First-principles data

PBE+D4 gives alpha-Li2O an electron effective mass of 0.52 m_0.
DFT-PBE gives Ge1 Si14 Sn1 in P-42m an electron effective mass of 0.27 m_0.